- diamond cubic elemental silicon in Fd-3m, H_i-Fe_i associate, charge 0, spin 3/2, about Cs symmetry, nucleus: Si with 3 Si at 2.36 to 2.42 Å and 1 Fe at 2.44 Å, 2.44 Å from the atom with the most spin: PBEsol on HSE06 geometries Voronoi atomic spin population ρ 0.118 electrons